DFT results

We ran HISS+SOC on a Zr2MoSi6(001) slab (space group C222, no. 21) (film thickness 20.0 Å) (remark: doubtful: it includes the strain energy of another functional's geometry) and found that its γ_surf is 1.91 J/m^2.
When Ta2MoPt (space group P4/mmm) is calculated with DFT-r2SCAN, the cell volume per atom is 16.7 Å3/atom.
We ran DFT-r2SCAN on the (311) surface of purple plague (AuAl2) (space group Fm-3m) (5.4 Å film) and found that its work function φ is 4.50 eV.
When C substituting for O in NbO (space group Pm-3m) (1 in 12) is calculated with r2SCAN+D3(BJ)-ATM, the ΔE_sub is 4.26 eV.
We ran DFT-PBEsol on a V11Pt(001) slab (space group Immm, no. 71) (film thickness 6.2 Å) and found that its mean density of states in a window of roughly ±0.2 eV centred on E_F is 1.531 states/eV per atom.
We ran r2SCAN+rVV10 on an ordered V2In0.5Ga0.5C(11-20) slab (space group P-6m2, no. 187) (film thickness 4.4 Å) and found that its work function φ is 4.27 eV.
When Zr replacing Ti (site 2 of 2) in Ti4SnPN2 (space group P-6m2, no. 187) (site fraction 1/16) is calculated with vdW-DF3-opt1, the ΔE_sub is 0.15 eV.
When Ga replacing Zn (site 1 of 2) in CdZn2Se3 (space group P3m1, no. 156) (site fraction 1/8) is calculated with DFT-r2SCAN, the ΔE_sub is 1.38 eV.
We ran r2SCAN+SOC on Ba2Bi (space group I4/mmm, no. 139) and found that its mean density of states in a window of roughly ±0.4 eV centred on E_F is 0.522 states/eV per atom.
When a HfPdGa2(100) slab (space group Pnma, no. 62) (film thickness 16.3 Å) is calculated with DFT-HSE06 (remark: doubtful: it includes the strain energy of another functional's geometry), the γ_surf is 1.86 J/m^2.
When a neutral vacancy on the N sublattice (site 1 of 3) in AlB3N3As (space group Pm, no. 6) (32-site supercell) is calculated with DFT-r2SCAN, the largest displacement of a host atom is 0.429 angstrom.
We ran r2SCAN+SOC on Hf replacing Zr (site 1 of 2) in Zr2WTi2C5 (space group R3m, no. 160) (site fraction 1/8) (remark: doubtful: it includes the strain energy of another functional's geometry) and found that its ΔE_sub is -0.24 eV.
We ran DFT-HSE06 on Rb6AlSb3 (space group P21/m) and found that its calculated largest gap near E_F is 0.885 eV and its calculated gap between the highest occupied and lowest unoccupied levels is 0.885 eV.
When a (101) film of BaRu2As2 (about 8 Å thick (on the ordered crystal's own axes)) is calculated with DFT-r2SCAN, the mean density of states in a window of roughly ±0.2 eV centred on E_F is 0.820 states/eV per atom.
When Te substituting for I in BaH4O2I2 (space group C2/c) (1 in 8) is calculated with DFT-PBEsol, the ΔE_sub is 2.48 eV.
We ran DFT-r2SCAN on ordered Ba3Al1.5Ga0.5GeSi (space group P1, no. 1) and found that its formation energy from the elements is -0.55 eV per atom.
When a LaGa3(001) slab (space group C2/m, no. 12) (film thickness 6.9 Å) is calculated with DFT-r2SCAN, the work function φ is 4.02 eV.
We ran HSE06+D3 on an ultrathin sheet of GaAlSe3 (space group Cmc2_1, no. 36) (thickness 1 layer) and found that its EA is 3.76 eV.
We ran DFT (LDA) on Cl replacing Te (site 3 of 4) in Cd3Hg3S2Te4 (space group Pm, no. 6) (site fraction 1/8) (remark: doubtful: it includes the strain energy of another functional's geometry) and found that its ΔE_sub is -0.52 eV.
We ran LDA (VWN) on Zn replacing In in Sc2InAlC (space group P4/mmm, no. 123) (doped with 25% zinc) and found that its mean density of states in a window of roughly ±0.4 eV centred on E_F is 0.371 states/eV per atom.
When Cd replacing Au in AuAg (space group P-6m2, no. 187) (doped with 8.33% cadmium) is calculated with DFT-r2SCAN (remark: doubtful: differences from other cells or methods may come from unequal k-meshes, smearings or other settings), the a-axis lattice constant is 2.901 angstrom, the lattice parameter c is 4.811 angstrom and the volume change per atom is 0.694 %.
We ran DFT-r2SCAN on BaZn6Si2 (space group P4/mmm) and found that its mean density of states in a window of roughly ±0.4 eV centred on E_F is 0.252 states/eV per atom.
We ran DFT-HSE06 on a Sc3Hf2N4(001) slab (space group C2/m, no. 12) (film thickness 6.7 Å) and found that its calculated bandgap energy is 0.00 eV.
We ran DFT-PBEsol on a LaAg8Te6(11-20) slab (space group R-3, no. 148) (film thickness 7.6 Å) and found that its nearest-neighbor distance averaged over all atoms is 2.739 angstrom, its distance between the top and bottom atomic planes of the slab is 7.076 angstrom and its minimum nearest-neighbour distance is 2.603 angstrom.
We ran DFT-r2SCAN on a neutral native Sc interstitial in ScVF6 (space group Fm-3m, no. 225) (32-atom cell, chemical potentials of the pure elements) (remark: doubtful: the run may have ended in a false, metastable or unconverged electronic or spin state) and found that its energy of formation is -2.74 eV.
We ran HSE12 on a CoCuSnBi(11-20) slab (space group P3m1, no. 156) (film thickness 8.1 Å) (remark: doubtful: it includes the strain energy of another functional's geometry) and found that its γ_surf is 1.09 J/m^2.
When an IrCu8(110) slab (space group I4/mmm, no. 139) (film thickness 10.8 Å) is calculated with vdW-DF2, the γ_surf is 1.27 J/m^2.
We ran DFT-PBEsol on a CaPtGa(11-20) slab (space group P-6m2, no. 187) (film thickness 4.3 Å) (remark: doubtful) and found that its work function φ is 3.15 eV.
We ran vdW-DF2 on a Ti2Ru4PtAl3(11-20) slab (space group R3m, no. 160) (film thickness 8.5 Å) and found that its work function φ is 4.91 eV.
When a Ba2PbF6(001) slab (space group Immm, no. 71) (film thickness 19.2 Å) is calculated with r2SCAN+rVV10, the EA is 0.31 eV.
We ran DFT-r2SCAN on a neutral vacancy on the F sublattice in NaSrGaF6 (space group P312, no. 149) (27-atom cell, chemical potentials of the pure elements) and found that its energy of formation is 6.12 eV.
We ran HSE03 on the (100) surface of AgIn8 (space group I4/mmm) (9.8 Å film) (remark: doubtful: it includes the strain energy of another functional's geometry) and found that its γ_surf is 0.37 J/m^2.